First-principles data

At the PBEsol level, the densely packed, square-faceted A step on the (111) facet of CoSi2 (CaF2-type, unreconstructed vicinal (113), 5.4 Å wide terraces terminated by a complete Si-Co-Si trilayer, monolayer-high step, lowest-energy edge (PBEsol, midpoint of the chemical potential range), 1 extra Si per period beyond the bulk and terrace composition, least coordinated atom Si (CN = 5), at the Si site with CN = 5 within 2.76 Å) shows an outward displacement from the bulk position normal to the vicinal surface of -0.17 Å and an average relative bond-length change Δd/d_bulk of -3.5 %.